Simulation summary

Calculations on Al [Fm-3m] with r2SCAN yield a bulk modulus B0 of 94 GPa. In the lab, it shows a bulk modulus of 70 GPa (typical value).